DFT results

α-cristobalite SiO2(101) with 2.4 OSiMe3 and 2.4 OH per nm², surface Si atom (bonded to O and 2 C, and to Si of the adsorbate; 1.4 Å below the adsorbate-free surface's top heavy atom) beside reacted SiF2 (turned into CH3F2Si (with CH3 from the slab, on Si)), coverage 0.61 per nm²; r2SCAN+rVV10 (remark: one of several forms of this termination; other products may be lower); d_Si-O: 1.67 Å; shortest Si–C bond: 1.86 Å; maximum Si–C bond length: 1.87 Å; distance from Si to the bonded Si atom of the adsorbate: 2.37 Å
β-Si3N4 (0001) facet functionalized with OH at 6.0/nm² and NH at 6.0/nm², surface Si atom (bonded to O and 2 N, and to O of the adsorbate; 1.1 Å below the adsorbate-free surface's top heavy atom) beside adsorbed atomic O, at a coverage of 0.67/nm²; r2SCAN+rVV10 (remark: the surface is metastable, as it has a lower form; a bond of the surface opens); d_Si-O: 1.66 Å; shortest Si–N bond: 1.72 Å; maximum Si–N bond length: 1.74 Å; Si–O bond length to the adsorbate: 1.66 Å